Computed values

Formula & Symmetry & Theory & E_f [eV atom⁻¹] \\
\hline
LiO5V2 & C2, No. 5 & r²SCAN+U & -2.4 \\